Computed values

Calculations on Eu2IBrF2 (P4mm, #99) with r2SCAN+rVV10 (remark: the magnetic order is undecided) yield a magnetic moment of 2.33 μB per atom.
With HSE06, we obtain for cotunnite-type ZrO2 (Pnma, #62) a magnetic moment of 0.00 μB per atom.